Calculated properties

WMo3P6As2 (space group Cm, #8) by PET-OMAD-S (machine-learned potential) => energy of formation -0.50 eV per atom